Simulation summary

Bis(ethylcyclopentadienyl)ruthenium adsorbed on a full inhibitor layer of octylphosphonic acid (bound by OctPO3H2 + NH2* → PC8H18O3* + NH3; 4.3 per nm²) on NH2/NH-terminated amorphous Si3N4 (4.3 NH2/nm², 4.3 NH/nm²) (1.16 nm² of surface per supercell) was studied in HSE06-D3(BJ)//r2SCAN+rVV10 (remark: not checked against measurements; one patch of a glass that a learned potential made; the slab has a lower form), where its molecular adsorption energy (negative if bound) equals -0.60 eV.
Within rev-vdW-DF2//r2SCAN+rVV10, MoOCl4 adsorbed on a full inhibitor layer of aniline (bound by aniline → C6H6N* + ½ H2; 2.7 per nm²), less one molecule per cell, on W(110) (clean surface) (1.48 nm² of surface per supercell) (remark: not checked against measurements; its electronic state is in doubt) is found to have a molecular adsorption energy (negative if bound) of -5.51 eV.
Within optB88-vdW//r2SCAN+rVV10, MoO2Cl2 adsorbed on a full inhibitor layer of benzoic acid (bound by PhCOOH + OH* → C7H5O2* + H2O; 3.4 per nm²), less one molecule per cell, on amorphous SiO2 surface with an OH density of 4.1 nm⁻² (1.45 nm² of surface per supercell) (remark: not checked against measurements; one patch of a glass that a learned potential made; the slab has a lower form) is found to have a molecular adsorption energy (negative if bound) of -1.06 eV.
Dimethylbis(methylcyclopentadienyl)hafnium adsorbed on amorphous-like RuO2 layer on Ru(0001) with 3.8 surface OH per nm² (modelling Ru's native oxide) (1.57 nm² of surface per supercell) was studied in r2SCAN+rVV10 (remark: not checked against measurements; one patch of a glass that a learned potential made), where its molecular adsorption energy (negative if bound) equals -1.51 eV.
Within r2SCAN+rVV10, tetrakis(dimethylamido)hafnium adsorbed on a full inhibitor layer of (dimethylamino)trimethylsilane (bound by SiMe3(NMe2) → SiC5H14N* + ½ H2; 1.9 per nm²), less one molecule per cell, on clean c-TaN(100), distorted (1.54 nm² of surface per supercell) (remark: not checked against measurements; the ideal slab's distortion is peculiar to this cell) is found to have a molecular adsorption energy (negative if bound) of -1.71 eV.
Within rev-vdW-DF2//r2SCAN+rVV10, MoO2Cl2 adsorbed on a full inhibitor layer of 1-octanethiol (bound by OctSH → C8H17S* + ½ H2; 5.6 per nm²) on bare (100) face of TiN (1.78 nm² of surface per supercell) (remark: not checked against measurements; its electronic state is in doubt) is found to have a molecular adsorption energy (negative if bound) of -0.30 eV.
Within RPBE//r2SCAN+rVV10, (dimethylamino)trimethylsilane adsorbed on bare Rh(111) (0.99 nm² cell) (remark: not checked against measurements; its electronic state is in doubt; r2SCAN+rVV10's magnetism here may be an artefact) is found to have a molecular adsorption energy (negative if bound) of 0.64 eV.
Within ωB97M-V//r2SCAN+rVV10, tris(methylcyclopentadienyl)yttrium adsorbed on amorphous HfO2 surface with an OH density of 6.7 nm⁻² (1.19 nm² of surface per supercell) (remark: not checked against measurements; crowded by its periodic images; one patch of a glass that a learned potential made) is found to have a molecular adsorption energy (negative if bound) of -1.69 eV.
(cyclopentadienyl)tris(dimethylamido)hafnium adsorbed on Si(110):H with one Si–H bond per top-layer atom (1.25 nm² of surface per supercell) was studied in HSE06-D3(BJ)//r2SCAN+rVV10 (remark: not checked against measurements), where its molecular adsorption energy (negative if bound) equals -0.73 eV.
H2O adsorbed on a full inhibitor layer of butylphosphonic acid (bound by BuPO3H2 + OH* → PC4H10O3* + H2O; 1.4 per nm²) on amorphous WO3 with an OH density of 4.1 nm⁻², as a model of native W oxide (1.46 nm² of surface per supercell) was studied in optB88-vdW//r2SCAN+rVV10 (remark: r2SCAN+rVV10 missed its lab check on layers' densities and losses; one patch of a glass that a learned potential made), where its molecular adsorption energy (negative if bound) equals -0.64 eV.
RuO4 adsorbed on a full inhibitor layer of 1-hexyne (bound by BuCCH → C6H9* + ½ H2; 6.3 per nm²) on Ru(0001) (clean surface) (1.57 nm² of surface per supercell) was studied in rev-vdW-DF2//r2SCAN+rVV10 (remark: not checked against measurements; the adsorbed precursor is ionized, so this holds only at about one per cell), where its molecular adsorption energy (negative if bound) equals -0.70 eV.
Within rev-vdW-DF2//r2SCAN+rVV10, tris(tert-butoxy)(hydroxy)silane adsorbed on a full inhibitor layer of (dimethylamino)trimethylsilane (bound by SiMe3(NMe2) → SiC5H14N* + ½ H2; 2.0 per nm²) on Mo(110) (clean surface) (1.54 nm² of surface per supercell) (remark: not checked against measurements) is found to have a molecular adsorption energy (negative if bound) of -0.65 eV.
Within RPBE//r2SCAN+rVV10, TiI4 adsorbed on Cu(111) (clean surface) (0.88 nm² of surface per supercell) (remark: not checked against measurements) is found to have a molecular adsorption energy (negative if bound) of -0.11 eV.
H2O adsorbed on a full inhibitor layer of 3-hexyne (bound by hexyne → C6H9* + H*; 2.6 per nm²) on bare C54-TiSi2(001) (1.57 nm² cell) was studied in rev-vdW-DF2//r2SCAN+rVV10 (remark: r2SCAN+rVV10 missed its lab check on layers' densities and losses; the slab has a lower form), where its molecular adsorption energy (negative if bound) equals -0.22 eV.
MoO2Br2 adsorbed on a full inhibitor layer of acetic acid (bound by AcOH + OH* → C2H3O2* + H2O; 5.4 per nm²), less one molecule per cell, on amorphous Al2O3 surface with an OH density of 7.2 nm⁻² (1.11 nm² of surface per supercell) was studied in r2SCAN+rVV10 (remark: not checked against measurements; one patch of a glass that a learned potential made; the reference layer relaxed to a lower form; the slab has a lower form), where its molecular adsorption energy (negative if bound) equals -1.15 eV.
Within ωB97M-V//r2SCAN+rVV10, tetrakis(dimethylamido)hafnium adsorbed on a full inhibitor layer of (dimethylamino)trimethylsilane (bound by SiMe3(NMe2) + H* → SiC3H9* + C2H7N; 2.5 per nm²) on amorphous Si2N2O with 1.7 NH2, 3.4 OH and 3.4 NH per nm² (1.18 nm² cell) (remark: not checked against measurements; one patch of a glass that a learned potential made; the slab has a lower form) is found to have a molecular adsorption energy (negative if bound) of -0.84 eV.
Within r2SCAN+rVV10, tricarbonyl(trimethylenemethane)ruthenium adsorbed on a full inhibitor layer of butylphosphonic acid (bound by BuPO3H2 → PC4H10O3* + H*; 2.8 per nm²) on wurtzite CoO(0001) with 5.7 bridging OH per nm² (a model of native cobalt oxide) (1.40 nm² of surface per supercell) (remark: not checked against measurements) is found to have a molecular adsorption energy (negative if bound) of -0.62 eV.
Within HSE06-D3(BJ)//r2SCAN+rVV10, tetrakis(dimethylamido)zirconium adsorbed on a full inhibitor layer of aniline (bound by aniline + OH* → C6H6N* + H2O; 2.3 per nm²), less one molecule per cell, on hydroxylated m-ZrO2(-111) with 4.5 bridging OH/nm² (1.33 nm² of surface per supercell) (remark: not checked against measurements) is found to have a molecular adsorption energy (negative if bound) of -2.31 eV.
Within optB88-vdW//r2SCAN+rVV10, tricarbonyl(trimethylenemethane)ruthenium adsorbed on a full inhibitor layer of (dimethylamino)trimethylsilane (bound by SiMe3(NMe2) + H* → SiC3H9* + C2H7N; 2.3 per nm²), less one molecule per cell, on rutile SnO2(110) terminated by 4.7 terminal and 4.7 bridging OH groups per nm² (1.29 nm² of surface per supercell) (remark: not checked against measurements; sensitive to the slab's thickness) is found to have a molecular adsorption energy (negative if bound) of -0.88 eV.
Within optB88-vdW//r2SCAN+rVV10, tetrakis(dimethylamido)hafnium adsorbed on a full inhibitor layer of butylphosphonic acid (bound by BuPO3H2 → PC4H10O3* + ½ H2; 4.8 per nm²) on Pt(111) (clean surface) (1.67 nm² of surface per supercell) (remark: not checked against measurements) is found to have a molecular adsorption energy (negative if bound) of -1.38 eV.
Bis(ethylcyclopentadienyl)ruthenium adsorbed on a full inhibitor layer of aniline (bound by aniline → C6H6N* + H*; 2.7 per nm²) on adsorbate-free (010) face of NiSi (Miller indices referred to the Pnma cell with b shortest) (1.13 nm² of surface per supercell) was studied in r2SCAN+rVV10 (remark: not checked against measurements; the slab has a lower form), where its molecular adsorption energy (negative if bound) equals -0.98 eV.
H2O adsorbed on a full inhibitor layer of ethanol (bound by EtOH + OH* → C2H5O* + H2O; 4.7 per nm²) on amorphous Ta2O5 surface with an OH density of 4.7 nm⁻² (1.27 nm² of surface per supercell) was studied in r2SCAN+rVV10 (remark: this method missed its lab check on layers' densities and losses; one patch of a glass that a learned potential made; the slab has a lower form), where its molecular adsorption energy (negative if bound) equals -0.70 eV.
HfCl4 adsorbed on bare β-Mo2N(001) (1.44 nm² of surface per supercell) was studied in r2SCAN+rVV10 (remark: not checked against measurements; r2SCAN+rVV10's magnetism here may be an artefact; the slab has a lower form), where its molecular adsorption energy (negative if bound) equals -4.08 eV.
Within HSE06-D3(BJ)//r2SCAN+rVV10, H2 adsorbed on Cu2O(100) with 5.6 bridging OH per nm² (a model of copper's native oxide), carrying the product of O-H* + Mo(MeCp)(CO)2(NO) → O-Mo(CO)2(NO)* + MeCpH (1.43 nm² of surface per supercell) (remark: not checked against measurements) is found to have a molecular adsorption energy (negative if bound) of -0.18 eV.